Calculations on CoPdNi2Ge4 in Pm, no. 6 with DFT (r2SCAN) yield a computed band gap of 0.0 eV.